1. Cu substituting for Ni at the Σ5 (310)[001] symmetric tilt grain boundary in CsCl-type NiAl, one solute atom per 0.78 nm²: r2SCAN meta-GGA (remark: not checked against measurements) segregation energy at the most stable site, relative to a substitutional site in bulk NiAl (negative = favorable segregation) -0.26 eV